Simulation summary

transition-state theory on rev-vdW-DF2 on r²SCAN+rVV10 geometries predicts that one He atom in amorphous Sc2O3 (remark: not checked against measurements; a learned potential made the glass; uncertain by an order of magnitude or more; a real film may be far more permeable; in some cells a lower path may be missing) has a log10 permeability in mol/(m s Pa) at 25 °C (dilute-gas limit, median of 5 cells) of -43.8, a log10 permeability in mol/(m s Pa) at 200 °C (dilute-gas limit, median of 5 cells) of -32.6 and a log10 permeability in mol/(m s Pa) at 400 °C (dilute-gas limit, median of 5 cells) of -27.0.
transition-state theory on r²SCAN+rVV10 gives one H2O molecule in ZrSiO4 in non-crystalline form (at one cell's bottleneck, in a ring of 4 Zr, 2 Si and 6 O atoms, centred 2.03 Å from the nearest atom of the undisturbed glass, closest contact H to O 1.63 Å) (remark: not checked against measurements; a learned potential made the glass; for the intact gas, which may also react with the glass; a lower path may be missing; uncertain by an order of magnitude or more; a real film may be far more permeable) a log10 permeability coefficient (mol m⁻¹ s⁻¹ Pa⁻¹) for that cell at 200 °C, dilute gas of -25.8, a log10 permeability coefficient (mol m⁻¹ s⁻¹ Pa⁻¹) for that cell at 400 °C, dilute gas of -22.9 and a log10 permeability coefficient (mol m⁻¹ s⁻¹ Pa⁻¹) for that cell at 900 °C, dilute gas of -19.8.
transition-state theory on r²SCAN+rVV10 gives one Kr atom in MgAl2O4 in non-crystalline form (at one cell's bottleneck, in a ring of 5 Al and 5 O atoms, centred 1.59 Å from the nearest atom of the undisturbed glass, closest contact Kr to O 2.54 Å) (remark: not checked against measurements; a learned potential made the glass; bonds of the glass change; a lower path may be missing; the top is approximate, as no saddle converged; uncertain by an order of magnitude or more; a real film may be far more permeable) a log10 permeability coefficient (mol m⁻¹ s⁻¹ Pa⁻¹) for that cell at 25 °C, dilute gas of -103.3, a log10 permeability coefficient (mol m⁻¹ s⁻¹ Pa⁻¹) for that cell at 200 °C, dilute gas of -70.5 and a log10 permeability coefficient (mol m⁻¹ s⁻¹ Pa⁻¹) for that cell at 400 °C, dilute gas of -53.9.
transition-state theory on r²SCAN+rVV10 predicts that one H2O molecule in TiSi2O6 in non-crystalline form (at one cell's bottleneck, in a ring of 5 Ti, 7 Si and 12 O atoms, centred 1.82 Å from the nearest atom of the undisturbed glass, closest contact H to O 2.02 Å) (remark: not checked against measurements; a learned potential made the glass; may hold only below about 10^-4 Pa; one of the path's saddles is unconfirmed, so the barrier may be too low; a lower path may be missing; uncertain by an order of magnitude or more; a real film may be far more permeable) has a log10 permeability coefficient (mol m⁻¹ s⁻¹ Pa⁻¹) for that cell at 25 °C, dilute gas of -13.9.
transition-state theory on r²SCAN+rVV10 predicts that one H2O molecule in Si27C18O45H54 model of organosilicate glass (SiCOH) with a methyl-to-silicon ratio of 2:3 (at one cell's bottleneck, in a ring of 12 Si and 12 O atoms, centred 2.22 Å from the nearest atom of the undisturbed glass, closest contact H to H 1.95 Å) (remark: not checked against measurements; the glass is a bond-switching model; may hold only below about 10^5 Pa; a lower path may be missing; uncertain by an order of magnitude or more; a real film may be far more permeable) has a log10 permeability coefficient (mol m⁻¹ s⁻¹ Pa⁻¹) for that cell at 25 °C, dilute gas of -16.8.
transition-state theory on PBE0-D3(BJ) on r²SCAN+rVV10 geometries gives one Xe atom in amorphous SiO2 structure of typical density obtained via bond-switching moves (remark: not checked against measurements; the glass is a bond-switching model; uncertain by an order of magnitude or more; a real film may be far more permeable) a log10 permeability in mol/(m s Pa) at 25 °C (dilute-gas limit, median of 5 cells) of -56.1, a log10 permeability in mol/(m s Pa) at 200 °C (dilute-gas limit, median of 5 cells) of -40.7, a log10 permeability in mol/(m s Pa) at 400 °C (dilute-gas limit, median of 5 cells) of -32.9 and a log10 permeability in mol/(m s Pa) at 900 °C (dilute-gas limit, median of 5 cells) of -25.0.
transition-state theory on PBE0-D3(BJ) on r²SCAN+rVV10 geometries gives one HF molecule in amorphous GeSe2 (remark: not checked against measurements; a learned potential made the glass; may hold only below about 10^4 Pa; uncertain by an order of magnitude or more; a real film may be far more permeable; in some cells a lower path may be missing, or what the saddle joins is unconfirmed, or the top is approximate, as no saddle converged) a log10 permeability in mol/(m s Pa) at 25 °C (dilute-gas limit, median of 5 cells) of -16.0.
transition-state theory on r²SCAN+rVV10 predicts that one CH4 molecule in amorphous As2Se3 (at one cell's bottleneck, centred 1.76 Å from the nearest atom of the undisturbed glass, closest contact H to As 2.49 Å) (remark: not checked against measurements; a learned potential made the glass; one of the path's saddles is unconfirmed, so the barrier may be too low; a lower path may be missing; uncertain by an order of magnitude or more; a real film may be far more permeable) has a log10 permeability coefficient (mol m⁻¹ s⁻¹ Pa⁻¹) for that cell at 25 °C, dilute gas of -34.0, a log10 permeability coefficient (mol m⁻¹ s⁻¹ Pa⁻¹) for that cell at 200 °C, dilute gas of -26.8 and a log10 permeability coefficient (mol m⁻¹ s⁻¹ Pa⁻¹) for that cell at 400 °C, dilute gas of -23.1.
transition-state theory on r²SCAN+rVV10 gives one triplet O2 molecule in amorphous Na2Si2O5 (at one cell's bottleneck, centred 0.59 Å from the nearest atom of the undisturbed glass, closest contact O to O 2.21 Å) (remark: not checked against measurements; a learned potential made the glass; bonds of the glass change; the search can miss sites where the gas takes an electron or reacts; a lower path may be missing; uncertain by an order of magnitude or more; a real film may be far more permeable) a log10 permeability coefficient (mol m⁻¹ s⁻¹ Pa⁻¹) for that cell at 25 °C, dilute gas of -37.1, a log10 permeability coefficient (mol m⁻¹ s⁻¹ Pa⁻¹) for that cell at 200 °C, dilute gas of -29.1 and a log10 permeability coefficient (mol m⁻¹ s⁻¹ Pa⁻¹) for that cell at 400 °C, dilute gas of -24.9.
transition-state theory on rev-vdW-DF2 on r²SCAN+rVV10 geometries gives one CO2 molecule in borosilicate glass (BSG) with 4 B atoms per 15 Si atoms (Si30B8O72 cell) (remark: not checked against measurements; the glass is a bond-switching model; uncertain by an order of magnitude or more; a real film may be far more permeable) a log10 permeability in mol/(m s Pa) at 200 °C (dilute-gas limit, median of 5 cells) of -25.5, a log10 permeability in mol/(m s Pa) at 400 °C (dilute-gas limit, median of 5 cells) of -22.6 and a log10 permeability in mol/(m s Pa) at 900 °C (dilute-gas limit, median of 5 cells) of -19.6.
transition-state theory on r²SCAN+rVV10 predicts that one Ar atom in Y2Si2O7 in non-crystalline form (at one cell's bottleneck, in a ring of 3 Y, 2 Si and 5 O atoms, centred 1.37 Å from the nearest atom of the undisturbed glass, closest contact Ar to O 2.49 Å) (remark: not checked against measurements; a learned potential made the glass; bonds of the glass change; uncertain by an order of magnitude or more; a real film may be far more permeable) has a log10 permeability coefficient (mol m⁻¹ s⁻¹ Pa⁻¹) for that cell at 25 °C, dilute gas of -80.0, a log10 permeability coefficient (mol m⁻¹ s⁻¹ Pa⁻¹) for that cell at 200 °C, dilute gas of -55.8, a log10 permeability coefficient (mol m⁻¹ s⁻¹ Pa⁻¹) for that cell at 400 °C, dilute gas of -43.5 and a log10 permeability coefficient (mol m⁻¹ s⁻¹ Pa⁻¹) for that cell at 900 °C, dilute gas of -31.0.
transition-state theory on r²SCAN+rVV10 gives one Ar atom in Zr2Al2O7 in non-crystalline form (remark: not checked against measurements; a learned potential made the glass; uncertain by an order of magnitude or more; a real film may be far more permeable; in some cells a lower path may be missing, or one of the path's saddles is unconfirmed, so the barrier may be too low) a log10 permeability in mol/(m s Pa) at 25 °C (dilute-gas limit, median of 5 cells) of -108.6, a log10 permeability in mol/(m s Pa) at 200 °C (dilute-gas limit, median of 5 cells) of -73.8 and a log10 permeability in mol/(m s Pa) at 400 °C (dilute-gas limit, median of 5 cells) of -56.2.
transition-state theory on r²SCAN+rVV10 gives one Ne atom in HfAl2O5 in non-crystalline form (at the bottleneck of one simulation cell, centered 1.75 Å from the nearest atom of the unperturbed glass, shortest guest–host contact Ne···Al 2.02 Å) (remark: not checked against measurements; a learned potential made the glass; bonds of the glass change; what the saddle joins is unconfirmed; the barrier is only a lower bound for its path; uncertain by an order of magnitude or more; a real film may be far more permeable) a log10 permeability coefficient (mol m⁻¹ s⁻¹ Pa⁻¹) for that cell at 25 °C, dilute gas of -71.3, a log10 permeability coefficient (mol m⁻¹ s⁻¹ Pa⁻¹) for that cell at 200 °C, dilute gas of -50.2 and a log10 permeability coefficient (mol m⁻¹ s⁻¹ Pa⁻¹) for that cell at 400 °C, dilute gas of -39.5.
transition-state theory on r²SCAN+rVV10 predicts that one N2 molecule in Y2O3 in non-crystalline form (at one cell's bottleneck, in a ring of 4 Y and 4 O atoms, centred 1.6 Å from the nearest atom of the undisturbed glass, closest contact N to O 2.19 Å) (remark: not checked against measurements; a learned potential made the glass; bonds of the glass change; the gas is partly an ion, which semilocal DFT favours; a lower path may be missing; uncertain by an order of magnitude or more; a real film may be far more permeable) has a log10 permeability coefficient (mol m⁻¹ s⁻¹ Pa⁻¹) for that cell at 25 °C, dilute gas of -72.7, a log10 permeability coefficient (mol m⁻¹ s⁻¹ Pa⁻¹) for that cell at 200 °C, dilute gas of -51.7 and a log10 permeability coefficient (mol m⁻¹ s⁻¹ Pa⁻¹) for that cell at 400 °C, dilute gas of -41.0.
transition-state theory on r²SCAN+rVV10 predicts that one N2 molecule in amorphous SiN:H network in which H makes up 20% of the atoms (Si44N62H26 cell) (at one cell's bottleneck, in a ring of 10 Si and 10 N atoms, centred 1.68 Å from the nearest atom of the undisturbed glass, closest contact N to H 2.06 Å) (remark: not checked against measurements; the glass is a bond-switching model; for the intact gas, which may also react with the glass; uncertain by an order of magnitude or more; a real film may be far more permeable) has a log10 permeability coefficient (mol m⁻¹ s⁻¹ Pa⁻¹) for that cell at 25 °C, dilute gas of -36.2, a log10 permeability coefficient (mol m⁻¹ s⁻¹ Pa⁻¹) for that cell at 200 °C, dilute gas of -28.5 and a log10 permeability coefficient (mol m⁻¹ s⁻¹ Pa⁻¹) for that cell at 400 °C, dilute gas of -24.5.